DFT results

[transition-state theory on rev-vdW-DF2//r²SCAN+rVV10] amorphous HfO2 with 6.7×10¹⁴ OH/cm², reaction [C6H6N]* + LaCp3 → C5H5* + [C6H6N]La(C5H5)2 (LaCp3 = tris(cyclopentadienyl)lanthanum) at a full inhibitor layer of aniline (bound by aniline + OH* → C6H6N* + H2O; 4.2 per nm²), surface cell area 1.19 nm², p = 10 Pa (remark: not checked against measurements; one patch of a glass that a learned potential made; with estimated vibrations): Arrhenius activation energy of desorption of the gaseous product (250 °C) = 1.33 eV, log10 of the rate constant of desorption of the gaseous product in s⁻¹ (250 °C) = 6.8